Simulation summary

| Crystal | Symmetry | System | Method | Remark | Result | measured |
|---|---|---|---|---|---|---|
| cesium magnesium bismuth bromide (CsMgBiBr6) | P312, no. 149 | - | AM05 | doubtful: it relaxed to a cell whose proportions differ from the given one's by over 8% | volume 38.3 Å^3/atom | - |
| rhombohedral barium metatitanate | - | [1-100] axis strained uniaxially by -0.8% | HSE06+BSE | - | lowest direct exciton binding energy 0.410 eV; lowest dipole-allowed exciton energy 3.658 eV; real part of the complex refractive index at 589 nm with excitonic effects 2.453 | unstrained BaTiO3 (P4mm): refractive index 2.365 (at 546 nm) |
| iron monosulfide (FeS) | P63/mmc, no. 194 | - | SCAN+rVV10 | - | DOS within ~0.2 eV of EF 0.662 states/eV per atom | - |
| intermetallic LaY2Cu | P4mm, no. 99 | - | SevenNet-l3i5 (machine-learned potential) | - | volume 28.8 Å^3/atom | - |
| In3GaN2As2 | P3m1, no. 156 | - | HSE06 hybrid DFT | - | DOS within ~0.2 eV of EF 0.078 states/eV per atom | - |
| B2NP | Pmn21, no. 31 | at a pressure of 6 GPa | GFN1-xTB (tight binding) | - | volume 8.6 Å^3/atom | - |
| yttrium niobium nitride (YNbN2) | P63/mmc, no. 194 | biaxially strained by +4.5% in the (0001) plane | r2SCAN meta-GGA | - | out-of-plane strain ε⊥ for the (0001) orientation -1.960 % | - |
| Sc3AsS2 | C2/m, no. 12 | - | PET-MAD-S 1.6 (machine-learned potential) | - | volume 18.6 Å^3/atom | - |